Computed values

Calculations on an In atom (neighbours O at 2.05, 2.08, 2.19, 2.19 and 2.20 Å; nearest metal Zn at 3.03 Å; 4.69 Å from the defect) at an O vacancy (charge +1; the missing O was bonded to 2 Ga and 1 Zn; nearest metals Ga at 1.8 Å, Zn at 2.1 Å, Ga at 2.5 Å, In at 3.4 Å and In at 3.7 Å) in amorphous InGaZnO$_4$ with a low mass density of 5.24 g cm⁻³ with HSE06 on r2SCAN geometries (remark: not checked against measurements; a learned potential made the glass; this method's Ga and In couplings were 30 to 70% too small in two measured radicals; the isotropic part lacks core polarization; this form is never the stable one in HSE06) yield a ¹¹⁵In Fermi contact hyperfine coupling of 36.3 MHz, a ¹¹⁵In A-tensor principal value (smallest by absolute value) of 35.0 MHz, a ¹¹⁵In A-tensor principal value (middle by absolute value) of 35.5 MHz and a ¹¹⁵In HFCC (largest-magnitude principal component) of 38.6 MHz.